oxygen vacancy near the a-Al2O3/a-SiO2 interface, 0.5 Å into the amorphous SiO2 from interface 1, at a site bonded to 1 Al + 1 Si by TASK (remark: one site in one model; a metastable level in HSE06; a lower state of another sort isn't counted; the same calculation in HSE06 missed its lab check) → ε(+2/+1) − E_VBM, a-Al2O3 1.70 eV
hydroxylated wurtzite ZnO(10-10) slab bearing 3.0 terminal OH groups, 3.0 bridging OH groups and 3.0 H2O molecules per square nanometer, band of the Zn-O stretch of OH bonded to Zn (4 modes per cell), 1.3 nm² cell by GGA-PBEsol (remark: such values missed their lab check in r2SCAN+rVV10) → intensity-weighted ⟨ν̃_harm⟩ 466 cm^-1